Formula, Case, Theory, Remark, Desorption energy of the gaseous product [eV]
"amorphous Si₂N₂O surface with 1.7 NH₂/nm², 3.4 OH/nm² and 3.4 NH/nm²", "etch step (*NH)(*O)Si(OH)2 + H2O(g) + H2O(g) → (*NH)Si(OH)3 + *OH + H2O(g) (H2O breaking the Si-O back bond, with a second H2O as the proton's relay; once the site has reacted with 1 H2O), reaction site: Si, initial bonds to O: 1.62, 1.63 and 1.66 Å, to N: 1.71 Å, bond broken: 1.66 Å, cell area: 1.18 nm²", RPBE//r2SCAN+rVV10, "not checked against measurements; a better way to the gas may need less; its edge-sharing tetrahedra may be unusually reactive; one patch of a glass that a learned potential made; one site of one small amorphous model; the surface is metastable, as it has a lower form", 0.18
GaN(101̄0) with each surface Ga terminated by one F and each surface N by one H, "etch step *GaF + *NH + HF(g) + HF(g) → *GaF-F + *NH-H + HF(g) (HF splitting its H-F bond over GaF and NH, with a second HF as the proton's relay), lateral cell size: 0.99 nm²", r2SCAN+rVV10, not checked against measurements; a better way to the gas may need less, 0.57
"hydroxylated m-HfO₂(1̄11) (2.3 terminal OH nm⁻², 2.3 bridging OH nm⁻²)", "reaction O-H* + SiH(NMe2)3 → O-SiH(NMe2)2* + HNMe2 (first ligand exchange), computational cell spanning 1.31 nm^2", rev-vdW-DF2//r2SCAN+rVV10, not checked against measurements; includes a rearrangement after desorption; other bonds change too; the by-product is still bonded, -0.22
H/Si(100)-(2×1) with H-Si-Si-H dimers, "etch step (*Si)2(*SiH)Si• + SF4(g) → (*Si)2(*SiH)SiF + SF3(g) (the dangling bond taking F from SF4), lateral cell size: 1.18 nm²", HSE06-D3(BJ)//r2SCAN+rVV10 with a CCSD(T) cluster correction, not checked against measurements; a structure isn't fully relaxed; its electronic state is in doubt, 0.01